compound, case, theory, distance from Ba to C (the 4 nearest C) [Å], stretching force constant between Ba and C (the 4 nearest C) [eV/Å²]
diamond (C), "Ba at a substitutional site (Ba_C), q = +2, spin state 2S = 2", DFT-r2SCAN, 2.11, 17.0